Computed values

ωB97M(2)//PBE0-D3(BJ) gives the gas-phase reaction SiH3(NEt2) → SiH2(NEt2) + H a bond dissociation enthalpy at 298 K of 373.4 kJ/mol. HSE06 on r2SCAN geometries predicts that a Ga atom (bonded to 4 O; 2.70 Å from the defect) at interstitial H (charge -1; as a hydroxyl; nearest metals Zn at 2.5 Å, Zn at 2.5 Å, Ga at 2.7 Å, In at 2.9 Å and Ga at 3.0 Å) in amorphous InGaZnO4 (remark: such values missed their lab check; a learned potential made the glass; it may ionize in a larger cell; metals trap two of the electrons, and in HSE06 such forms are almost never as stable as charge +1) has a quadrupole coupling C_Q of ⁷¹Ga of 10.9 MHz.